When Al2Zn [No. 164] is calculated with r²SCAN, intrinsic part, bands filled at 300 K (remark: two meshes differ by 41), the r²SCAN intrinsic SHC for a spin current polarized along its flow direction is 17 ħ/e S/cm. We ran r²SCAN, intrinsic part, bands filled at 300 K on Tl6Pd4Na [No. 121] (remark: two meshes differ by 20) and found that its r²SCAN intrinsic SHC for a spin current polarized along its flow direction is 8 ħ/e S/cm. We ran r²SCAN, intrinsic part, bands filled at 300 K on Mg3Th [No. 194] and found that its r²SCAN intrinsic SHC for a spin current polarized along its flow direction is 81 ħ/e S/cm and its spin-Hall conductivity (SHC) at the r²SCAN level is -275 ħ/e S/cm. We ran r²SCAN, intrinsic part, bands filled at 300 K on Pd3Te2 [No. 63] and found that its r²SCAN intrinsic SHC for a spin current polarized along its flow direction is 81 ħ/e S/cm and its spin-Hall conductivity (SHC) at the r²SCAN level is 187 ħ/e S/cm.